Computed values

monoclinic Ba₂MnF₇ in C2/c, No. 15 / r2SCAN+U / volumetric mass density 4.96 g cm⁻³ / decomposition energy ΔE_d (compound minus competing phases) 11 meV atom⁻¹
monoclinic Mg₆Ti₂O₉ in C2/m, No. 12 / r2SCAN+U / ΔH_f -3.03 eV atom⁻¹
orthorhombic Cu₂Hg₂SiSe₅ in C222₁, No. 20 / r2SCAN+rVV10 / volumetric mass density 6.84 g cm⁻³ / decomposition energy ΔE_d (compound minus competing phases) 67 meV atom⁻¹ / atomisation energy per atom 3.06 eV atom⁻¹ / Fermi-level density of states 0.14 per eV per atom
tetragonal Nb₂V₄InSn in P4/mmm, No. 123 / PBEsol / volumetric mass density 8.09 g cm⁻³ / decomposition energy ΔE_d (compound minus competing phases) 106 meV atom⁻¹ / Fermi-level density of states 0.85 per eV per atom
tetragonal CsFeTe₂ in I-4m2, No. 119 / r2SCAN+rVV10 / net spin moment 0.00 μB/atom
orthorhombic ZnCrTiSe₃S in Pmm2, No. 25 / r2SCAN+rVV10 / maximum on-site magnetic moment 2.89 Bohr magnetons / magnetic polarization J 0.00 T / energy change from FM to the most stable non-FM ordering -1 meV per magnetic atom
tetragonal ordered Cs₂Te₀.₅S₀.₅ in P4/mmm, No. 123 / r2SCAN / bulk elastic modulus 13 GPa
rhombohedral YCu₃O₃ in R-3c, No. 167 / r2SCAN / volumetric mass density 5.68 g cm⁻³ / atomisation energy per atom 5.04 eV atom⁻¹